DFT results

Compound & Theory & Shortest center-to-ligand Mo-O distance [angstrom] & d_max(Mo-O), center to ligand [angstrom] & Distance from the central Mo to the ligand Cl atom [angstrom] & Partial charge on the central Mo from IAO population analysis [e] & net Bader charge on the Mo center [e] \\
\hline
gaseous MoO2Cl2(OH2) & PBE0-D3(BJ) & 1.657 & 2.439 & 2.296 & 1.59 & 2.53 \\